CeBr3 (P63/m): theory against experiment

Lattice constant c. Calculations give 4.288 Å with DFT-PBEsol. Experiment gives 4.435 Å (D0_19).

Density. Calculations give 5.07 g/cm³ with DFT (r2SCAN), 5.03 g/cm³ with r2SCAN+U and 5.339 g/cm³ with DFT-PBEsol. Measurements give 5.1 g/cm³ (single crystal).

Lattice constant a. Calculations give 7.965 Å with DFT-PBEsol. In the lab it is 7.936 Å (D0_19), 7.96 Å (single crystal) and 7.95 Å (Y(OH)3 type).